DFT results

Within r²SCAN, Ag₄CoY₅ [P4/mmm, No. 123] is found to have a magnetization M of 0.09 μB per atom.
Hf3TiPd12 [P-3m1] was studied in MS-PBEl (remark: doubtful: it includes the strain energy of another functional's geometry), where its formation energy from the elements equals -0.88 eV per atom.